Calculations on the Hf_Y defect (14-fold site) in Y5Ir3 (#193) (substituted fraction x = 1/20) with HSE06 yield a density of electronic states g(E) within roughly 0.4 eV on either side of the Fermi level of 0.598 states/eV per atom. With sX-LDA, we obtain for Ru substituting for Ir in Ti2IrSi2 (C2/m) (1 in 6) a density of electronic states g(E) within roughly 0.4 eV on either side of the Fermi level of 0.505 states/eV per atom. Calculations on SrMg6La5 (#12) with PBEsol yield a density of electronic states g(E) within roughly 0.4 eV on either side of the Fermi level of 1.020 states/eV per atom. With PBEsol, we obtain for YV6Sn6 (#191) a density of electronic states g(E) within roughly 0.4 eV on either side of the Fermi level of 0.635 states/eV per atom. Calculations on Ti substituting for Zr (site 1 of 2) in ZrCo3B2 (R-3m) (1 in 6) with vdW-DF-cx yield a density of electronic states g(E) within roughly 0.4 eV on either side of the Fermi level of 0.583 states/eV per atom. Calculations on the Mn_Ti defect in TiRh5 (#65) (substituted fraction x = 1/6) with r²SCAN yield a density of electronic states g(E) within roughly 0.4 eV on either side of the Fermi level of 1.011 states/eV per atom, a spin polarization near the Fermi level of 4.39 %, a total spin moment m_s of the cell of 2.667 μB and a maximum local spin moment of 3.858 μB. With MVS, we obtain for Pt3Pd3Ge2Si (P-6) a density of electronic states g(E) within roughly 0.4 eV on either side of the Fermi level of 0.213 states/eV per atom. With BLYP, we obtain for the In_Ge defect (next to 1 Ge and 3 Si) in ordered Ge1.5Si3.5C (#156) (substituted fraction x = 1/12) a density of electronic states g(E) within roughly 0.4 eV on either side of the Fermi level of 0.119 states/eV per atom. With HSE06, we obtain for the Al_Cr defect in β-dichromium nitride (#162) (substituted fraction x = 1/18) (remark: doubtful: the cell isn't fully relaxed) a density of electronic states g(E) within roughly 0.4 eV on either side of the Fermi level of 0.578 states/eV per atom. Calculations on CoSbTe (#14) with r²SCAN (remark: doubtful: the average over energy may be far from the value at the Fermi level itself, and can even change the other way) yield a density of electronic states g(E) within roughly 0.4 eV on either side of the Fermi level of 0.289 states/eV per atom. With HISS, we obtain for Ti substituting for Sc (site 2 of 3) in Sc5Si6 (P2/m) (1 in 20) a density of electronic states g(E) within roughly 0.4 eV on either side of the Fermi level of 0.307 states/eV per atom. With PBEsol, we obtain for the Bi_Ti defect in orthorhombic lanthanum titanium trioxide (#62) (substituted fraction x = 1/8) a density of electronic states g(E) within roughly 0.4 eV on either side of the Fermi level of 0.486 states/eV per atom. With r²SCAN, we obtain for the V_Zn^{0} defect (next to 2 Pd and 10 Zn) in PdZn8 (#139) (cell size N_atoms = 27) a density of electronic states g(E) within roughly 0.4 eV on either side of the Fermi level of 0.242 states/eV per atom. Calculations on the Ge_i^{0} defect in MgLa2Ni4Ge3 (#115) (cell size N_atoms = 30) with PBEsol (remark: doubtful: a label or description may not fit the structure that was computed) yield a density of electronic states g(E) within roughly 0.4 eV on either side of the Fermi level of 0.622 states/eV per atom. Calculations on the Ti_Ta defect in TaAl2 (#62) (substituted fraction x = 1/8) with r²SCAN+rVV10 yield a density of electronic states g(E) within roughly 0.4 eV on either side of the Fermi level of 0.367 states/eV per atom. Calculations on 4H hexagonal silver with r²SCAN yield a density of electronic states g(E) within roughly 0.4 eV on either side of the Fermi level of 0.278 states/eV per atom. Calculations on the Si_Sb defect in AuInSb (#216) (substituted fraction x = 1/8) with PBEsol (remark: doubtful) yield a density of electronic states g(E) within roughly 0.4 eV on either side of the Fermi level of 0.497 states/eV per atom. Calculations on the Ag_Rh defect in Rh6B2Sn3Bi2 (#189) (substituted fraction x = 1/12) with HSE06 yield a density of electronic states g(E) within roughly 0.4 eV on either side of the Fermi level of 0.373 states/eV per atom. Calculations on a neutral Ti vacancy (site 5 of 5) in ZrTi7C4 (Pm) (36-atom cell) with r²SCAN+D3(BJ)-ATM yield a density of electronic states g(E) within roughly 0.4 eV on either side of the Fermi level of 0.599 states/eV per atom. Calculations on the Re_Co defect in β-cobalt (substituted fraction x = 1/27) with AM05 yield a density of electronic states g(E) within roughly 0.4 eV on either side of the Fermi level of 1.252 states/eV per atom, a spin polarization near the Fermi level of -49.44 %, a total spin moment m_s of the cell of 38.09 μB and a maximum local spin moment of 1.647 μB. With HSE06, we obtain for the Ga_Si defect (site 2 of 4) in HfTi4Mo3Si8 (#25) (substituted fraction x = 1/16) a density of electronic states g(E) within roughly 0.4 eV on either side of the Fermi level of 0.374 states/eV per atom. Calculations on Ge substituting for Si (site 3 of 7) in MoSi7C8 (P3m1) (14.3% Ge) with HSE03 yield a density of electronic states g(E) within roughly 0.4 eV on either side of the Fermi level of 0.090 states/eV per atom. Calculations on MgZr2In5 (#55) with TM yield a density of electronic states g(E) within roughly 0.4 eV on either side of the Fermi level of 0.423 states/eV per atom. With r²SCAN, we obtain for the Ru_Fe defect (next to 4 Cr and 4 Fe) in VCrFe2 (#216) (doped with 6.25% ruthenium) (remark: doubtful) a density of electronic states g(E) within roughly 0.4 eV on either side of the Fermi level of 0.960 states/eV per atom, a spin polarization near the Fermi level of 37.60 %, a total spin moment m_s of the cell of 30.06 μB and a maximum local spin moment of 2.478 μB. Calculations on the Se_S defect in Pd3S4 (#227) (substituted fraction x = 1/32) with PBEsol yield a density of electronic states g(E) within roughly 0.4 eV on either side of the Fermi level of 0.438 states/eV per atom. With optB88-vdW, we obtain for the V_La^{0} defect in MgLaSn (#129) (cell size N_atoms = 24) a density of electronic states g(E) within roughly 0.4 eV on either side of the Fermi level of 0.669 states/eV per atom. Calculations on the Li_As defect in Cu3AsS4 (#121) (substituted fraction x = 1/4) with N12 yield a density of electronic states g(E) within roughly 0.4 eV on either side of the Fermi level of 0.512 states/eV per atom. Calculations on SrWGaO5 (#15) with PBEsol yield a density of electronic states g(E) within roughly 0.4 eV on either side of the Fermi level of 0.355 states/eV per atom. Calculations on Ti2NbMo5 (I4/mmm) with HSE03 yield a density of electronic states g(E) within roughly 0.4 eV on either side of the Fermi level of 0.924 states/eV per atom. With PBEsol, we obtain for Al substituting for Ga in Mg2Pt3Ga2 (R-3m) (1 in 14) a density of electronic states g(E) within roughly 0.4 eV on either side of the Fermi level of 0.239 states/eV per atom. With rev-vdW-DF2, we obtain for W6Si3C2N (#3) a density of electronic states g(E) within roughly 0.4 eV on either side of the Fermi level of 0.478 states/eV per atom. Calculations on 6R-tantalum disulfide (#160) with r²SCAN yield a density of electronic states g(E) within roughly 0.4 eV on either side of the Fermi level of 0.508 states/eV per atom.